Simulation summary

Sc2Rh5B2Si (P4/mbm, #127), C on the B site (C_B), 1 in 8
functional: r2SCAN+SOC
D(E) averaged from about 0.4 eV below to about 0.4 eV above EF: 0.259 states/eV per atom

In2Ga3BAs6 (Pm, #6)
functional: PET-OMAD-S (machine-learned potential)
formation energy from the elements: -0.11 eV per atom